{"compound": "amorphous InGaZnO4", "system": "O atom (bonded to 2 In, 1 Ga and 1 Zn; 3.83 Å from the defect) at interstitial H (charge -1; as a hydroxyl; nearest metals Zn at 2.3 Å, Ga at 2.3 Å, Ga at 2.5 Å, Ga at 2.6 Å and Zn at 2.9 Å)", "method": "r²SCAN", "remark": "such values missed their lab check; a learned potential made the glass; it may ionize in a larger cell; metals trap two of the electrons, and in HSE06 such forms are almost never as stable as charge +1; the sign means little, as η is near 1", "¹⁷O quadrupolar coupling constant C_Q [MHz]": 1.99, "quadrupolar asymmetry": 0.93}